Calculated properties

With B1WC, we obtain for Ba2Tl2O5 [Ima2] ((001) in-plane biaxial strain of +2.4%) a computed band gap of 0.00 eV.

With HSE, we obtain for Li7AgO4 [P-43m] a computed band gap of 4.06 eV.